Computed values

tetragonal ordered AlSb0.5As0.5 in No. 122, at T = 600 K by r2SCAN+rVV10 => lattice thermal conductivity (κ_l) along [100] 18 W/m·K, κ_L along b 18 W/m·K, LTC along the c-axis 17 W/m·K
Ni2In3 in P-3m1, at 600 K by DFT (r2SCAN) (remark: metallic, and in good metals electrons carry most of the heat; by r2SCAN, their part is 100 W/(m K) at 300 K; the lattice part leaves out scattering by electrons, so may be too high) => lattice thermal conductivity (κ_l) along [100] 1.5 W/m·K, κ_L along b 1.5 W/m·K, LTC along the c-axis 2.1 W/m·K
monoclinic palladium selenate in No. 15, at T = 600 K by DFT (r2SCAN) => lattice thermal conductivity (κ_l) along [100] 3.0 W/m·K, κ_L along b 0.97 W/m·K, LTC along the c-axis 2.8 W/m·K
Mg2ZnS3 in Cc, at 600 K by DFT (r2SCAN) => lattice thermal conductivity (κ_l) along [100] 6.1 W/m·K, κ_L along b 5.4 W/m·K, LTC along the c-axis 6.2 W/m·K
orthorhombic BaCu2O3 in No. 65, at T = 600 K by DFT (r2SCAN) => phonon thermal conductivity 3.2 W/m·K, isotopically pure κ_ph 3.2 W/m·K, lattice thermal conductivity of a polycrystal with 100 nm grains 2.5 W/m·K, lattice component of thermal diffusivity 1.2 mm²/s, volumetric heat capacity at constant volume 2.65 MJ/(m³ K), heat-capacity-weighted anharmonic linewidth (% of frequency) 6.2
orthorhombic B2C6Ca in No. 42, at T = 300 K by DFT (r2SCAN) => phonon thermal conductivity 56 W/m·K, isotopically pure κ_ph 63 W/m·K, lattice thermal conductivity of a polycrystal with 100 nm grains 40 W/m·K, lattice component of thermal diffusivity 35 mm²/s, volumetric heat capacity at constant volume 1.60 MJ/(m³ K), heat-capacity-weighted anharmonic linewidth (% of frequency) 0.94
monoclinic CaMoO6Sb in No. 15, at T = 300 K by r2SCAN+U => lattice thermal conductivity (κ_l) along [100] 3.8 W/m·K, κ_L along b 3.8 W/m·K, LTC along the c-axis 2.2 W/m·K
orthorhombic perovskite lanthanum indate, at T = 300 K by DFT (r2SCAN) => phonon thermal conductivity 4.0 W/m·K, isotopically pure κ_ph 4.0 W/m·K, lattice thermal conductivity of a polycrystal with 100 nm grains 2.8 W/m·K, lattice component of thermal diffusivity 1.6 mm²/s, volumetric heat capacity at constant volume 2.46 MJ/(m³ K), heat-capacity-weighted anharmonic linewidth (% of frequency) 3.3